{"formula": "InGaZnO₄ in the amorphous phase", "case": "Zn atom (bonded to 4 O; 2.60 Å from the defect) at interstitial H (charge +1; as a hydroxyl; nearest metals Ga at 2.4 Å, Zn at 2.6 Å, Ga at 2.6 Å, Ga at 3.1 Å and Zn at 3.1 Å)", "xc": "r²SCAN", "remark": "such values missed their lab check; a learned potential made the glass", "C_Q (e²qQ/h) of ⁶⁷Zn [MHz]": 23.0, "electric-field-gradient (EFG) asymmetry η": 0.62}
{"formula": "CuAu-I ordered In₀.₅Ga₀.₅As", "sg": "P4̄m2", "case": "point defect Tiᵢ, ordered alloy, lowest-energy configuration along the migration path", "xc": "HSE06", "remark": "a rival form or path lies close; not checked against measurements", "ΔV_rel (q = +2, EF = EV) [Å3]": 15.3, "ΔV_rel (q = +2, EF = EC) [Å3]": 48.5}
{"formula": "amorphous HfO₂ surface bearing 6.7 OH groups per nm²", "case": "(cyclopentadienyl)tris(dimethylamido)hafnium adsorbed on a full inhibitor layer of methanethiol (bound by MeSH + OH* → CH3S* + H2O; 3.3 per nm²), less one molecule per cell,, 1.19 nm² of surface per supercell", "xc": "transition-state theory on HSE06-D3(BJ)//r2SCAN+rVV10", "remark": "not checked against measurements; one patch of a glass that a learned potential made; with estimated vibrations", "Arrhenius activation energy Ea,des for desorption of the intact molecule, T = 250 °C [eV]": 1.39, "log10 of the molecular desorption rate constant in s⁻¹ at 150 °C": 2.5, "log10 of the molecular desorption rate constant in s⁻¹ at 250 °C": 5.7, "log10 of the molecular desorption rate constant in s⁻¹ at 350 °C": 7.9}
{"formula": "GeCl₄ + HI → GeCl₃I + HCl (gas-phase protonolysis)", "xc": "r2SCAN-D4//ωB97X-D3(BJ)", "remark": "the same calculation in ωB97M-V missed its lab check on activation energies", "enthalpic barrier at 298 K from infinitely separated reactants along the singlet reaction path [kJ/mol]": 115.4}
{"formula": "gaseous Rh(PF3)2⁻", "case": "singlet, anion of: bis(trifluorophosphine)rhodium", "xc": "ωB97X-D3(BJ)", "Rh–P interatomic distance (central atom to ligand) [Å]": 2.085, "P-Rh-P bond angle [°]": 117}
{"formula": "Ti(NMe2)4 adsorbed on β-Si3N4(0001) with 6.0 OH and 6.0 NH per nm²", "case": "coverage 0.67 per nm², reacted: TiC8H25N4 (with H from the surface, on O)", "xc": "r2SCAN+rVV10", "remark": "not checked against measurements; the surface is metastable, as it has a lower form; other products may be lower", "reactive chemisorption energy, gas-phase reference (negative = exothermic) [eV]": -1.60}
{"formula": "H₂* on C₂H₅-precovered Ru(0001), 5.9 C₂H₅ nm⁻²", "case": "slab area 1.02 × 10⁻¹⁴ cm² per cell", "xc": "RPBE//rev-vdW-DF2", "remark": "the same calculation in rev-vdW-DF2 missed its lab check on clean surfaces; a stray imaginary mode, so a lower structure may lie near; an adsorbed state may be short-lived; it may split as it lands; it binds differently on the clean surface", "ΔE_ads relative to the clean surface (positive = weaker adsorption) [eV]": 0.32}
{"formula": "clean W(110) surface", "case": "reaction Hf(NMe2)4 → C8H23HfN4* + H* (by C-H scission; Hf(NMe2)4 = tetrakis(dimethylamido)hafnium) at a full inhibitor layer of 1,3-dimethylimidazol-2-ylidene (bound by IMe → C5H7N2* + ½ H2; 3.4 per nm²), less one molecule per cell,, 1.48 nm² of surface per supercell", "xc": "r2SCAN+rVV10", "QTAIM charge of the reacting W atom at the transition state [e]": 0.18, "QTAIM charge of the reacting C atom at the transition state [e]": 0.17, "QTAIM charge of the reacting H atom at the transition state [e]": -0.17}
{"formula": "Si-H bond cleavage in SiH(GeH₃)₂-H (a cluster model of SiGe) by F⁻ in aqueous solution", "case": "extra explicit waters: 3, etchant: 1 M, mechanism: associative", "xc": "ωB97M-V/SMD//B3LYP-D4", "remark": "this method missed its lab check; the change with temperature is unreliable", "free energy of activation ΔG_act (80 °C, max. rise from reactants or any prior minimum) [kJ/mol]": 132.7, "log10 of the per-bond transition state theory rate in s⁻¹ at 80 °C in 1 M etchant": -6.8}
{"formula": "the gas-phase reaction MoH2Cp2 + Si(OH)(OSiH3)3 → MoHCp2(OH) + SiH(OSiH3)3", "case": "second reactant: a molecular model of a lone silanol; surface modeled: silica", "xc": "ωB97M-V//ωB97X-D3(BJ)", "remark": "not checked against measurements", "298 K reaction enthalpy [kJ/mol]": 148.9, "Gibbs free energy change for the reaction at 100 °C and 1 bar [kJ/mol]": 155.1, "Gibbs free energy change for the reaction at 200 °C and 1 bar [kJ/mol]": 156.3, "Gibbs free energy change for the reaction at 300 °C and 1 bar [kJ/mol]": 157.5, "Gibbs free energy change for the reaction at 400 °C and 1 bar [kJ/mol]": 158.7}
{"formula": "gas-phase ion-pair formation e⁻ + Sn(CH2tBu)Cl3 → Sn(CH2tBu)Cl2⁺ + Cl⁻ + e⁻", "xc": "ωB97M-V//ωB97X-D3(BJ)", "remark": "not checked against measurements", "thermodynamic threshold (T = 0 K) [eV]": 7.54}
{"formula": "the reaction Mo(CH3)Cl4* + H* → MoCl4* + CH4* on Mo(110)", "xc": "harmonic transition-state theory on RPBE//rev-vdW-DF2", "remark": "the path may rise further; only an estimate, as no saddle converged; a reactant or product has no intact minimum; further bonds break past the saddle", "log₁₀(k_−1/s⁻¹), reverse step, per site with θ = 1 for each reacting adsorbate, T = 300 °C": -2.3}
{"formula": "formation of B* and N* from BN* on the Si-terminated IrSi(011) slab (bulk lattice parameters b < a < c)", "xc": "r2SCAN+rVV10//rev-vdW-DF2", "remark": "the same calculation in rev-vdW-DF2 missed its lab check", "Ea from the adsorbed reactant [eV]": 2.96}
{"formula": "Si(100)-(2×1):H surface (one H per dimer atom) after substitution of F for H at 0.8 sites/nm²", "case": "recoil ejection of F from the surface, outermost F atom with 1 F-Si bond to the surface, 6.766 eV recoil along the outward surface normal, 1.18 nm² cell, 0 K, single trajectory", "xc": "r2SCAN molecular dynamics", "surface-normal KE of F (t = 6.78 fs) [eV]": 5.22, "surface-normal KE of F (t = 14.87 fs) [eV]": 3.39, "surface-normal KE of F (t = 23.87 fs) [eV]": 2.20, "surface-normal KE of F (t = 35.87 fs) [eV]": 1.43, "surface-normal KE of F (t = 49.37 fs) [eV]": 1.04, "surface-normal KE of F (t = 65.87 fs) [eV]": 0.85}
{"formula": "Si(OSiH₃)₃-OH + HF₂⁻ + NH₄⁺ reaction (aqueous, Si-O cleavage, SiO₂ cluster model)", "case": "3 additional explicit water molecules, 1 M preassociated etchant, associative pathway", "xc": "PBE0-D3(BJ)/SMD//B3LYP-D4", "remark": "this method missed its lab check", "G_rel of the reactant complex (RC) at 25 °C, with the infinitely separated reactants set to zero [kJ/mol]": 21.8, "activation free energy from the separated reactants to the first transition state (Si–F bond formation) at 25 °C [kJ/mol]": 54.1, "Gibbs free energy of the first intermediate (adduct) relative to the separated reactants at 25 °C [kJ/mol]": 41.3, "G(TS2) − G(separated reactants) for H transfer at 25 °C [kJ/mol]": 49.4, "Gibbs free energy of the second intermediate (adduct) relative to the separated reactants at 25 °C [kJ/mol]": 37.5, "G(TS3, Si-O breaking) − ΣG(isolated reactants) at 25 °C [kJ/mol]": 55.5}
{"formula": "the reaction RhCp(CO)2* → Rh(cyclo[CCHCHCHCH])(CO)2* + H* on Rh(111) precovered with 1.3 (Cp) per nm²", "case": "1.57 nm² cell", "xc": "optB88-vdW//rev-vdW-DF2", "remark": "the same calculation in rev-vdW-DF2 missed its lab check on clean surfaces' barriers; it may split as it lands; the barrier may be too high, as the path starts above the reactants' lowest state", "Ea from the adsorbed reactant [eV]": 0.86}
{"formula": "amorphous Al₂O₃ surface bearing 7.2 OH groups per nm²", "case": "reaction O-[C4H12NSi]* + MoOF4 → O-MoOF3* + [C4H12NSi]F at a full inhibitor layer of bis(dimethylamino)dimethylsilane (bound by SiMe2(NMe2)2 + H* → SiC4H12N* + C2H7N; 1.8 per nm²), 10 Pa gas pressure, 1.11 nm² cell", "xc": "transition-state theory on rev-vdW-DF2//r2SCAN+rVV10", "remark": "not checked against measurements; from a constrained structure, not a true saddle; one patch of a glass that a learned potential made; other bonds change too; the slab has a lower form; with estimated vibrations", "base-10 logarithm of the per-site net rate in s⁻¹ at 250 °C, assuming no competing reactions": -5.3, "base-10 logarithm of the per-site net rate in s⁻¹ at 400 °C, assuming no competing reactions": -4.2, "base-10 logarithm of the per-site net rate in s⁻¹ at 550 °C, assuming no competing reactions": -3.5}
{"formula": "α-cristobalite SiO2(101) with 4.9 single silanols per nm²", "case": "C atom (in C2H5Zn; bonded to 2 H, C and Zn) of the adsorbed product of the step O-SiMe3* + ZnEt2 → O-ZnEt* + SiMe3Et (earlier: SiMe3(NMe2) binds at O-H and loses NMe2 as HNMe2), coverage 0.61 per nm²", "xc": "PBEsol ΔSCF on r2SCAN+rVV10 geometries", "remark": "its lab check passed, but had no case like this; the product may have lower forms", "carbon 1s ionisation energy referred to the adsorbate-free surface's vacuum level after calibration against a single measured line [eV]": 289.85}
{"formula": "dissociative electron ionisation of an isolated ZnCl₂ molecule giving neutral ZnCl, Cl⁺ and 2 outgoing electrons", "xc": "PBE0-D3(BJ)//ωB97X-D3(BJ)", "remark": "not checked against measurements", "thermodynamic threshold (T = 0 K) [eV]": 17.29}
{"formula": "H-loss channel forming SiH₃NSiH₂⁻ in DEA to gaseous NSi₂H₆", "case": "parent molecule: disilylaminyl radical", "xc": "PBE0-D3(BJ)//ωB97X-D3(BJ)", "remark": "not checked against measurements", "thermodynamic threshold (T = 0 K) [eV]": 0.64}
{"formula": "homogeneous gas reaction MoO₂I₂ + H₂ → MoH(O)(OH)I₂ (addition route)", "xc": "transition-state theory with Eckart tunneling on ωB97M-V//ωB97X-D3(BJ)", "remark": "not checked against measurements; may be far slower at low pressure", "decadic logarithm of the fraction of reactive collisions in the infinite-pressure limit at 100 °C": -26.2, "decadic logarithm of the fraction of reactive collisions in the infinite-pressure limit at 200 °C": -21.7, "decadic logarithm of the fraction of reactive collisions in the infinite-pressure limit at 300 °C": -18.6, "decadic logarithm of the fraction of reactive collisions in the infinite-pressure limit at 400 °C": -16.3}
{"formula": "tantalum carbide", "sg": "Fm3̄m", "case": "randomly distributed substitutional Al on Ta sites, Ta-site fraction 6%, overall site fraction 2.9/100", "xc": "PBEsol", "g(EF), electronic density of states per atom at the Fermi level [states/(eV atom)]": 0.28}
{"formula": "CoF on Co/Si-terminated CoSi(100)", "xc": "rev-vdW-DF2", "remark": "this method missed its lab check", "E_form (ref. Co(s), HF(g), H₂(g)) [eV]": -0.01}
{"formula": "interstitial B in a stack of amorphous Al2O3 between Mo(110) electrodes", "case": "1.6 Å from the electrode's outer plane at interface 1, 8.9×10¹³ per cm²", "xc": "PBEsol", "remark": "one site in one model; includes a wider rearrangement of the stack; not checked against measurements", "formation energy at the electrode's Fermi level (against α-rhombohedral B) [eV]": -0.33}
{"formula": "polar orthorhombic (Pca21) Hf0.5Zr0.5O2 with Gd on 12.5% of the cation sites, Ge on 6.25% of the cation sites and compensating vacancies on 3.12% of the O sites", "case": "stress-free, one quasi-random Hf13Zr13Gd4Ge2O62 cell, single domain, axis 1 the long one and 3 along the polarization as counted from fluorite", "xc": "PBEsol", "remark": "not checked against measurements", "C11 [GPa]": 311, "C22 [GPa]": 346, "C33 [GPa]": 344, "C23 [GPa]": 120, "C13 [GPa]": 107, "C12 [GPa]": 129}
{"formula": "F on Se's site in free-standing monolayer 2H-WSe2", "xc": "r2SCAN+rVV10", "remark": "a lower bound, as the guest's own compounds aren't counted; not checked against measurements", "formation energy of the neutral defect under W-rich conditions, with μ_F referenced to F₂ gas [eV]": -1.35, "formation energy of the neutral defect under Se-rich conditions, with μ_F referenced to F₂ gas [eV]": -0.54}
{"formula": "HCl adsorbed on the SiCl-precovered Si-terminated CoSi₂(111) surface (5.4 SiCl/nm²)", "case": "slab area 1.12 × 10⁻¹⁴ cm² per cell", "xc": "r2SCAN+rVV10//rev-vdW-DF2", "remark": "the same calculation in rev-vdW-DF2 missed its lab check on clean surfaces", "Ead (negative = bound) [eV]": -0.33, "ΔE_ads relative to the clean surface (positive = weaker adsorption) [eV]": -0.12}
{"formula": "amorphous phase of In-Ga-Zn-O with 1:3:2 cation stoichiometry", "case": "O atom (bonded to 1 In and 2 Ga at 1.80 to 2.21 Å), defect-free, melt-quenched sample 2", "xc": "LAK on r2SCAN geometries", "remark": "such values missed their lab check; a learned potential made the glass", "¹⁷O NMR quadrupolar coupling parameter C_Q [MHz]": 5.14}
{"formula": "gas-phase reaction GePh4 → GePh3 + Ph", "xc": "a collision-limit estimate on r2SCAN-D4//PBE0-D3(BJ)", "remark": "not checked against measurements", "upper-bound log10 k(p→∞) at 200 °C, with k in s⁻¹": -17.1, "upper-bound log10 k(p→∞) at 300 °C, with k in s⁻¹": -10.5, "upper-bound log10 k(p→∞) at 400 °C, with k in s⁻¹": -5.9}
{"formula": "AlEt3 adsorbed on bare Ti(0001)", "case": "coverage 0.84 per nm², reacted: split into AlC6H9 (on Ti) and 6 × H (on Ti), 6 C-H bonds opened", "xc": "rev-vdW-DF2", "remark": "the same calculation in r2SCAN+rVV10 missed its lab check; the program warned about an electronic state; counts from the monomer, though the vapour can be largely dimers; other products may be lower", "reactive chemisorption energy, gas-phase reference (negative = exothermic) [eV]": -8.10}
{"formula": "amorphous In-Ga-Zn oxide (In:Ga:Zn = 3:1:1)", "case": "Zn atom (bonded to 3 O; to 4 O without the defect; 2.63 Å from the defect) at an O vacancy holding one H (charge +1; as H on metal; the missing O was bonded to 2 In and 2 Zn; nearest metals Zn at 2.0 Å, In at 2.1 Å, In at 2.4 Å, Zn at 2.6 Å and Zn at 3.1 Å)", "xc": "r²SCAN", "remark": "such values missed their lab check; a learned potential made the glass", "C_Q (e²qQ/h) of ⁶⁷Zn [MHz]": 52.3, "electric-field-gradient (EFG) asymmetry η": 0.42}
{"formula": "reaction Ru(chd)(CO)3* → Ru(cyclo[CH2CHCHCHCHCH])(CO)3* + H* on Al-terminated RuAl(100)", "case": "chd: 1,3-cyclohexadiene", "xc": "harmonic transition-state theory on RPBE//rev-vdW-DF2", "remark": "an adsorbed state has a lower form, perhaps behind a barrier; the barrier may be too low, as DFT didn't follow the whole path; the reactant is unbound in this method, so this means little", "log10(kf/s⁻¹) at 200 °C": 8.2, "log10(kf/s⁻¹) at 300 °C": 9.3, "log10(kf/s⁻¹) at 400 °C": 10.0}